We ran DD-RSH-CAM on C replacing La in rhombohedral lanthanum aluminum oxide and found that its nearest-neighbour C–O distance, charge state +1 is 1.26 Å, its distance of the C atom from the lattice site, charge +1 is 1.63 Å, its nearest-neighbour C–O distance, charge state -1 is 1.33 Å, its distance of the C atom from the lattice site, charge -1 is 1.12 Å, its nearest-neighbour C–O distance, charge state -2 is 1.50 Å and its distance of the C atom from the lattice site, charge -2 is 1.17 Å.